At the HSE06 ΔSCF on r²SCAN+rVV10 geometries level, a surface O atom (bonded to H and 2 Al, and to Ga of the adsorbate; 0.1 Å above the adsorbate-free surface's top heavy atom) beside the adsorbed product of the step O-H* + O-GaEt2* → (O)2GaEt* + C2H6 (earlier: GaEt3 binds at O-H and loses Et as C2H6) on hydroxylated (0001) surface of α-Al₂O₃ with a bridging OH density of 15.3 nm⁻² (surface concentration Γ = 0.73 nm⁻²) (remark: its lab check passed, but had no case like this; the product may have lower forms) shows an O 1s binding energy (referenced to the vacuum level of the adsorbate-free surface, calibrated to one measured line) of 536.71 eV and an O 1s core-level shift with respect to the substrate line of 2.56 eV.